Calculated properties

Formula  Space group  Functional  Density of electronic states g(E) within roughly 0.2 eV on either side of the Fermi level [states/eV per atom]
Sn2Pb5Si  P3m1  rSCAN  0.253